Compound & Symmetry & Case & Method & Directional harmonic mean hole mass ⟨1/m$_h$*⟩⁻¹ [mₑ] & E(ε) − E(0) [meV atom⁻¹] & Mean biaxial stress (tension positive) [GPa] & experiment \\
\hline
CuI & P3m1 & under biaxial strain of -1% in the (0001) plane & r2SCAN+D3(BJ) & 0.703 & 1.725 & -0.928 & unstrained CuI (γ, F-43m): hole mass 1.4 m_e \\